First-principles data

DFT-r2SCAN predicts that a metal with a share of the trapped electrons at an O vacancy (charge 0) in a-InZnO (In:Zn = 1:1) (remark: such values missed their lab check, which had only other elements; a learned potential made the glass; some sites may ionize in a larger cell; some sites aren't minima in HSE06; some sites include a lasting rearrangement of the glass) has a size of the quadrupole coupling C_Q of ¹¹⁵In (mean over the 6 sites where it's bonded to 5 O) of 175 MHz. DFT-r2SCAN predicts that Ru (Fm-3m, cubic) (shear plane (111), shear direction [11-2], remaining stresses zero) (remark: past the first instability in r2SCAN) has a distance between the Ru-Ru neighbours that the load stretches most (at 10.5% shear strain) of 2.811 Å, a distance between the Ru-Ru neighbours that the load stretches most (at 14% shear strain) of 2.862 Å, a distance between the Ru-Ru neighbours that the load stretches most (at 17.5% shear strain) of 2.917 Å, a distance between the Ru-Ru neighbours that the load stretches most (at 21% shear strain) of 2.972 Å and a distance between the Ru-Ru neighbours that the load stretches most (at 24.5% shear strain) of 3.029 Å. ωB97X-D3(BJ) gives gaseous LaCl3(py) (name: trichloro(pyridine)lanthanum) a zero-point energy of 2.564 eV. DFT-HSE06 predicts that Si_Ti in an amorphous-Al2O3 stack between TiN(001) electrodes carrying 5.2×10¹⁴ additional O per cm² (site coordinated to 5 N and 1 O, 1.0 Å from the electrode's surface plane at interface 1, 8.6×10¹³ cm⁻²) (remark: one site in one model; the defect moves or rebonds away from this site) has a Bader charge of the Si atom of 3.19 e.